Calculated properties

crystal	symmetry	system	theory	remark	result
PtNi$_{4}$	No. 87	-	HSE12	doubtful: the cells may be in different spin or electronic states, so their differences needn't come from the stated change	density of states within about 0.4 eV of the Fermi level 0.283 states/eV per atom; spin polarisation near the Fermi level -36.16 %; largest spin moment on one atom 1.118 μB
HfGe	No. 225	substitutional As on the Ge site, 1 in 16	N12	-	density of states within about 0.4 eV of the Fermi level 0.289 states/eV per atom